wurtzite ZnO doped with In (8.33% of cation sites), charge-compensated by cation vacancies (4.17% of cation sites), unstressed, disorder represented by a single Zn₄₂In₄O₄₈ quasirandom cell
functional: r²SCAN+rVV10
remark: not checked against measurements
thickness-extensional coupling factor squared, k_t²: 17.9 %